crystal  case  functional  remark  outward kinetic energy left to the HfF2O once it has escaped (estimated after a recoil of 21.6 eV) [eV]  outward kinetic energy left to the HfF2O once it has escaped (estimated after a recoil of 22.73 eV) [eV]  outward kinetic energy left to the HfF2O once it has escaped (estimated after a recoil of 25.16 eV) [eV]
reconstructed bare monoclinic HfO₂(001) with 2.8 nm⁻² of O sites then each taken by 2 F  recoil ejection of HfF2 from the surface, whole-group outward normal kick of HfF₂ (shared ligands counted), surface bonds 4 Hf-O + 2 F-Hf, Hf depth 1.21 Å below the highest atom, 1.06 nm² cell at 0 K  r²SCAN molecular dynamics  not checked against measurements  2.07  5.22  8.87